First-principles data

DFT-r2SCAN run on HfTaN3 (space group C2/m) finished: net spin moment = 0.00 Bohr magnetons per atom